Computed values

## a-Si$_3$N$_4$ with 4.3 NH$_2$/nm² and 4.3 NH/nm², reaction N-H* + MoCl5 → N-MoCl4* + HCl at a full inhibitor layer of pivalic acid (bound by tBuCOOH + NH2* → C5H9O2* + NH3; 3.4 per nm²), less one molecule per cell,, 1.16 nm² periodic slab, gas held at 10 Pa
transition-state theory on optB88-vdW//r2SCAN+rVV10 results
remark: not checked against measurements; from a constrained structure, not a true saddle; its edge-sharing tetrahedra may be unusually reactive; one patch of a glass that a learned potential made; the slab has a lower form; the true top may be higher; with estimated vibrations
Arrhenius activation energy of the reaction from the adsorbed state (400 °C): 0.45 eV
log10 of the rate constant of the reaction from the adsorbed state in s⁻¹ (400 °C): 9.8
log10 of the reaction probability per collision (400 °C): -1.0

## gaseous BMe2(NSi2H6), name: (disilylamino)dimethylborane
binary-encounter-Bethe (BEB) theory on Hartree-Fock orbitals with an ωB97M-V threshold results
remark: not checked against measurements
peak total electron-impact ionization cross section: 17.2 Å²
electron energy at the peak of the ionization cross section: 70 eV

## clean Ru(0001) surface, thiophene adsorbed, 1.01 nm² periodic slab, gas held at 10 Pa
transition-state theory on optB88-vdW//r2SCAN+rVV10 results
remark: not checked against measurements
log10 of the equilibrium fractional coverage by the intact molecule, ignoring reactions (250 °C): 0.0

## fluorinated anatase TiO$_2$(101) at 10.3 F/nm², reaction Ti* + F* + SiCl4(g) → TiCl* + SiFCl3(g) at a top Ti atom (originally bonded to 4 O and 2 F), 1.16 nm² supercell
ωB97M-V//r2SCAN+rVV10 results
remark: not checked against measurements
reaction energy of the ligand's uptake: -0.28 eV

## α-Al2O3 (R-3c), La on Al's site next to a vacancy of O, charge 0, atom: O with 3 Al at 1.83 to 1.92 Å and 1 La at 2.58 Å, 2.6 Å from the defect
HSE06 ΔSCF on r2SCAN geometries results
remark: such values missed their lab check
core-level O 1s binding-energy shift (relative to the perfect crystal): -0.67 eV

## polar orthorhombic (Pca21) ZrO$_2$ with Gd on 6.25% of the cation sites and Nb on 6.25% of the cation sites, zero stress, single Zr$_{28}$Gd$_2$Nb$_2$O$_{64}$ SQS, homogeneous polarization switching via Pbcm, O ions crossing the cation planes
r2SCAN+rVV10 results
remark: 4f levels left out
volume per cation site (at the transition state): 33.34 Å³
calculated band gap (at the transition state): 3.70 eV

## hfac adsorbed on Cu(111), hfac: hexafluoroacetylacetonate
RPBE//rev-vdW-DF2 results
remark: the same calculation in rev-vdW-DF2 missed its lab check
formation energy (against H2O(g), CH4(g), HF(g) and H2(g)): 12.14 eV

## an isolated pair of neutral Mg and Ba atoms, lowest electronic state found, relative to the separate atoms
scalar-relativistic ωB97M-V results
remark: not checked against measurements
interaction energy (1.8 Å apart): 10.67 eV
interaction energy (2 Å apart): 6.365 eV
interaction energy (2.2 Å apart): 4.065 eV
interaction energy (2.4 Å apart): 2.771 eV
interaction energy (2.6 Å apart): 2.039 eV
interaction energy (2.8 Å apart): 1.424 eV

## 4H-SiC, Na interstitial migration, path: the lowest for long-range travel within one plane, charge +1
HSE06 results
remark: not checked against measurements
lowest principal value of the saddle's elastic dipole less the ground state's orientation average (positive if it expands the crystal): -5.1 eV
middle principal value of the saddle's elastic dipole less the ground state's orientation average (positive if it expands the crystal): -2.3 eV
highest principal value of the saddle's elastic dipole less the ground state's orientation average (positive if it expands the crystal): 21.7 eV

## reaction TiHF(g) + e⁻ → TiH(g) + F⁻(g)
B2GP-PLYP-D3(BJ)//ωB97X-D3(BJ) results
remark: not checked against measurements
thermochemical threshold energy at 0 K: 3.00 eV

## amorphous SiO2 with 4.1 OH per nm², reaction [C2H2N3]* + HfCl4 → Cl* + [C2H2N3]HfCl3 at a full inhibitor layer of 1,2,4-triazole (bound by triazole + OH* → C2H2N3* + H2O; 3.4 per nm²), 1.45 nm² cell, gas at 10 Pa
transition-state theory on ωB97M-V//r2SCAN+rVV10 results
remark: not checked against measurements; an unconfirmed saddle; one patch of a glass that a learned potential made; the slab has a lower form; with estimated vibrations
Arrhenius activation energy of the reaction from the adsorbed state (250 °C): 1.97 eV
log10 of the rate constant of the reaction from the adsorbed state in s⁻¹ (250 °C): -5.9
log10 of the reverse rate constant in s⁻¹ (250 °C): 4.1
log10 of the reaction probability per collision (250 °C): -7.0

## an antiparallel bilayer of ZrS2 on GaSe midway between AbbA BaC and AbbA CbA stacking, sites lettered from the bottom, anions in capitals, strained to a common lattice
optB86b-vdW results
remark: not checked against measurements; sensitive to the choice of valence shells
energy relative to AbbA BaC stacking: 5.84 meV per unit cell
interlayer spacing between the facing atomic planes: 3.189 Å

## gas-phase reaction Ru(chd)(CO)2 + Si(NH2)4 → RuH(NHSi(NH2)3)(chd)(CO)2, second reactant: a molecular model of an amino group; surface modeled: silicon nitride; chd: 1,3-cyclohexadiene
ωB97M-V//ωB97X-D3(BJ) results
remark: not checked against measurements
activation enthalpy at 298 K (from separated reactants, singlet path): 75.7 kJ/mol

## free pair of neutral beryllium and molybdenum atoms, vs. E$_{cm}$, classical scattering on the repulsive part of V(r), lowest state found
scalar-relativistic CCSD(T) results
remark: not checked against measurements
momentum-transfer cross section (at 100 eV): 2.21 Å²
momentum-transfer cross section (at 300 eV): 1.20 Å²
momentum-transfer cross section (at 1000 eV): 0.532 Å²
momentum-transfer cross section (at 3000 eV): 0.216 Å²

## reaction ScCp2Cl* → Sc(cyclo[CCHCHCHCH])CpCl* + H* on Al/Sc-terminated Al3Sc(111)
r2SCAN+rVV10//rev-vdW-DF2 results
remark: the same calculation in rev-vdW-DF2 missed its lab check
activation barrier from the adsorbed reactant: 0.58 eV
energy of the transition state relative to the gas-phase reactant: -0.83 eV

## freestanding (111)-oriented monoclinic Hf$_{0.5}$Zr$_{0.5}$O$_2$ (P21/c) thin film with a thickness of 5 cation layers, strained -1.5% along both in-plane axes, Hf and Zr on alternating atomic planes, nothing adsorbed
r2SCAN+rVV10 results
remark: not checked against measurements
spacing between cation layers 1 and 2 (counted from the face with the higher vacuum level): 2.860 Å
spacing between cation layers 2 and 3 (counted from the face with the higher vacuum level): 2.869 Å
spacing between cation layers 3 and 4 (counted from the face with the higher vacuum level): 2.869 Å
spacing between cation layers 4 and 5 (counted from the face with the higher vacuum level): 2.861 Å